DFT results

BLYP run on cubic ordered MgS0.25Se0.75 (space group Pm-3m), uniaxial strain ∥ [110]: +1.6%, transverse dimensions constant finished: calculated E_gap = 1.82 eV
HISS run on monoclinic ordered Ge0.8Si0.2 (space group C2/m) finished: calculated E_gap = 1.22 eV [lab value: Ge0.8Si0.2 (alloy, Fd-3m): band gap = 0.86 eV (single crystal)]
TM run on BaPdCuGa (space group R3m), -1.5% biaxial strain in the (0001) plane finished: calculated E_gap = 0.00 eV
optB86b-vdW+SOC run on cubic Ru3Pt (space group Pm-3m) finished: calculated E_gap = 0.00 eV